DFT results

[PBEsol on HSE06 geometries] monoclinic HfO2 (P21/c), Pd on Hf's site, charge +1, spin 1/2, about C1 symmetry, nucleus: Hf with 7 O at 2.03 to 2.33 Å, 2.33 Å from the atom with the most spin: N↑ − N↓ in the atom's Voronoi cell = -0.008 electrons
[r²SCAN on HSE06 geometries] 3C-SiC, H-P pair (H(i)–P(Si)), 3C polytype, charge +1, spin 1/2, about C3v symmetry, nucleus: Si with 4 C at 1.87 to 1.92 Å, 3.15 Å from the atom with the most spin, mean of 6 alike (remark: this charge is never the stable one): N↑ − N↓ in the atom's Voronoi cell = 0.013 electrons
[r²SCAN on HSE06 geometries] diamond cubic Si (Fd-3m), Au on Si's site next to S on Si's site, charge +1, spin 1, about C3v symmetry, nucleus: Si with 4 Si at 2.35 to 2.36 Å, 5.93 Å from the atom with the most spin, mean of 6 alike (remark: the ground state is unsure): N↑ − N↓ in the atom's Voronoi cell = 0.036 electrons